Simulation summary

a collision-limit estimate on CCSD(T)//PBE0-D3(BJ) predicts that the gas-phase reaction NbF4(OMe) → NbF4 + OMe (remark: not checked against measurements) has a log10 of the upper-bound first-order rate constant (s⁻¹) in the high-pressure limit at 200 °C of -23.2, a log10 of the upper-bound first-order rate constant (s⁻¹) in the high-pressure limit at 300 °C of -15.8 and a log10 of the upper-bound first-order rate constant (s⁻¹) in the high-pressure limit at 400 °C of -10.5.
a collision-limit estimate on ωB97M-V//PBE0-D3(BJ) gives the gas-phase reaction InMe2(dmp) → InMe(dmp) + Me (dmp: 3-dimethylaminopropyl) (remark: not checked against measurements) a log10 of the upper-bound first-order rate constant (s⁻¹) in the high-pressure limit at 200 °C of -12.7, a log10 of the upper-bound first-order rate constant (s⁻¹) in the high-pressure limit at 300 °C of -7.3 and a log10 of the upper-bound first-order rate constant (s⁻¹) in the high-pressure limit at 400 °C of -3.5.
a collision-limit estimate on r2SCAN-D4//PBE0-D3(BJ) gives the gas-phase reaction Bi(iBu)Cl2 → BiCl2 + iBu (remark: not checked against measurements) a log10 of the upper-bound first-order rate constant (s⁻¹) in the high-pressure limit at 200 °C of -0.7, a log10 of the upper-bound first-order rate constant (s⁻¹) in the high-pressure limit at 300 °C of 2.9 and a log10 of the upper-bound first-order rate constant (s⁻¹) in the high-pressure limit at 400 °C of 5.5.
a collision-limit estimate on CCSD(T)//PBE0-D3(BJ) gives the gas-phase reaction MnEt(CO)5 → Mn(CO)5 + Et (remark: not checked against measurements; a large T1 diagnostic) a log10 of the upper-bound first-order rate constant (s⁻¹) in the high-pressure limit at 200 °C of -1.8, a log10 of the upper-bound first-order rate constant (s⁻¹) in the high-pressure limit at 300 °C of 1.9 and a log10 of the upper-bound first-order rate constant (s⁻¹) in the high-pressure limit at 400 °C of 4.6.